Computed values

Q: What does optB88-vdW//r2SCAN+rVV10 give for MoF6 adsorbed on a full inhibitor layer of butylphosphonic acid (bound by BuPO3H2 + OH* → PC4H10O3* + H2O; 5.4 per nm²), less one molecule per cell, on non-crystalline Al2O3 with 7.2 surface OH groups per square nanometer (1.11 nm² of surface per supercell) (remark: not checked against measurements; includes a rearrangement of the surface; one patch of a glass that a learned potential made; the reference layer relaxed to a lower form; the slab has a lower form)?
A: The adsorption energy of the intact molecule, negative when bound is -0.89 eV.

Q: What does rev-vdW-DF2//r2SCAN+rVV10 give for H2O adsorbed on a full inhibitor layer of butylamine (bound by BuNH2 → C4H10N* + ½ H2; 2.5 per nm²) on bare ruthenium(0001) (1.57 nm² of surface per supercell) (remark: r2SCAN+rVV10 missed its lab check on layers' densities and losses)?
A: The adsorption energy of the intact molecule, negative when bound is -0.59 eV.

Q: What does r2SCAN+rVV10 give for Hf(NO3)4 adsorbed on a full inhibitor layer of aniline (bound by aniline → C6H6N* + ½ H2; 5.4 per nm²), less one molecule per cell, on bare copper(111) (1.48 nm² of surface per supercell) (remark: not checked against measurements)?
A: The adsorption energy of the intact molecule, negative when bound is -0.46 eV.

Task: estimate the r2SCAN+rVV10 result for GeH4 adsorbed on SiOCH, modeled as methylated amorphous SiO2 with 2.8 Si-CH3 and 1.4 OH per nm² (1.45 nm² of surface per supercell) (remark: not checked against measurements; one patch of a glass that a learned potential made; the slab may have a lower form).
Answer: adsorption energy of the intact molecule, negative when bound -0.29 eV